Simulation summary

gaseous BMe2(tBu), name: (tert-butyl)dimethylborane; ωB97M-V//ωB97X-D3(BJ); C 2p character of the vertically ionized orbital: 59 %; H 1s character of the vertically ionized orbital: 20 %; B 2p character of the vertically ionized orbital: 17 %; root-mean-square radius of the orbital emptied on vertical ionisation: 1.9 Å
gaseous ScEt2(NH2), name: amidodiethylscandium; ωB97M-V//ωB97X-D3(BJ); C 2p character of the vertically ionized orbital: 68 %; Sc 3d character of the vertically ionized orbital: 15 %; H 1s character of the vertically ionized orbital: 8 %; C 2s character of the vertically ionized orbital: 4 %; share of the vertical-ionization hole orbital not accounted for by the isolated atoms' occupied shells: 4 %; root-mean-square radius of the orbital emptied on vertical ionisation: 2.0 Å